- SrPbTi2O6 (P4/mmm, tetragonal), +2% biaxial strain in the (001) plane, other dimensions held: r2SCAN+rVV10 (remark: doubtful) hole mass (harmonic mean over directions) 1.508 m_e